oxygen vacancy with 2 incorporated hydrogen atoms near the interface of amorphous SiO$_2$ on amorphous InGaZnO$_4$, 2.2 Å into the a-InGaZnO$_4$ from interface 1 by HSE (remark: one site in one model; the passivant doesn't stay bonded at the defect; includes a wider rearrangement of the stack; an unsure charge correction; not checked against measurements) -> total binding energy with respect to 2 isolated H atoms (positive = stable), Fermi level at the a-InGaZnO$_4$ conduction band edge 6.04 eV
oxygen vacancy with 2 incorporated hydrogen atoms near the interface of amorphous HfO$_2$ on amorphous InGa$_3$Zn$_2$O$_8$, 6.3 Å into the a-InGa$_3$Zn$_2$O$_8$ from interface 1 by HISS (remark: one site in one model; a nearby site is lower; a lower state of another sort isn't counted; a lower structure may be missing; the passivant doesn't stay bonded at the defect; the defect moves or rebonds away from this site; includes a wider rearrangement of the stack; not checked against measurements) -> energy released on binding 2 free H atoms, for E$_F$ = E$_{VBM}$ of amorphous InGa$_3$Zn$_2$O$_8$ 12.52 eV, binding energy against dissociation into 2 free H atoms (positive = bound), at E$_F$ = E$_V$ + E$_g$/2 of amorphous InGa$_3$Zn$_2$O$_8$ 8.70 eV
oxygen vacancy with 2 incorporated hydrogen atoms near the interface of amorphous Al$_2$O$_3$ on amorphous InGaZn$_4$O$_7$, 5.2 Å into the a-Al$_2$O$_3$ from interface 1 by HISS (remark: one site in one model; a nearby site is lower; a lower state of another sort isn't counted; includes a wider rearrangement of the stack; a lower structure may be missing; the passivant doesn't stay bonded at the defect; an unsure charge correction; not checked against measurements) -> energy released on binding 2 free H atoms, for E$_F$ = E$_{VBM}$ of amorphous InGaZn$_4$O$_7$ 10.55 eV, binding energy against dissociation into 2 free H atoms (positive = bound), at E$_F$ = E$_V$ + E$_g$/2 of amorphous InGaZn$_4$O$_7$ 7.16 eV
oxygen vacancy with 2 incorporated hydrogen atoms near the interface of amorphous Al$_2$O$_3$ on amorphous InGaZnO$_4$, 2.0 Å into the a-Al$_2$O$_3$ from interface 1 by HSE (remark: one site in one model; a lower structure may be missing; not checked against measurements) -> binding energy of 2 H relative to free atoms (positive = bound), in charge state +2 before and after 4.89 eV
oxygen vacancy with 2 incorporated hydrogen atoms near the interface of amorphous Al$_2$O$_3$ on amorphous InGa$_3$Zn$_2$O$_8$, 0.8 Å into the a-InGa$_3$Zn$_2$O$_8$ from interface 2 by r²SCAN (remark: one site in one model; a lower structure may be missing; an unsure charge correction; not checked against measurements) -> binding energy of 2 H relative to free atoms (positive = bound), in charge state +2 before and after 5.12 eV
near-interface O vacancy with 2 incorporated H atoms in an amorphous Al$_2$O$_3$/bixbyite In$_2$O$_3$(001) stack, 0.1 Å into the a-Al$_2$O$_3$ from interface 1 by HISS (remark: one site in one model; includes a wider rearrangement of the stack; not checked against measurements) -> binding energy of 2 H relative to free atoms (positive = bound), in charge state +1 before and after 2.05 eV, binding energy of 2 H relative to free atoms (positive = bound), in charge state 0 before and after 3.43 eV
oxygen vacancy with 2 incorporated hydrogen atoms near the interface of amorphous HfO$_2$ on amorphous In$_2$O$_3$, 1.3 Å into the a-In$_2$O$_3$ from interface 1 by HSE (remark: one site in one model; a nearby site is lower; a lower state of another sort isn't counted; a lower structure may be missing; not checked against measurements) -> binding energy of 2 H relative to free atoms (positive = bound), in charge state +2 before and after 4.57 eV
an O vacancy with added 2 H near the interface of HfO2 on Si(001), 0.3 Å into the amorphous HfO2 from interface 1, the upper (001) face of Si against HfO2 by r²SCAN (remark: one site in one model; the defect moves or rebonds away from this site; a nearby site is lower; not checked against measurements) -> binding energy of 2 H relative to free atoms (positive = bound), in charge state 0 before and after 5.23 eV, binding energy (positive if bound) relative to 2 free H atoms (Fermi level at mid-gap of Si) 5.23 eV, binding energy (positive if bound) relative to 2 free H atoms (Fermi level at the CBM of Si) 5.23 eV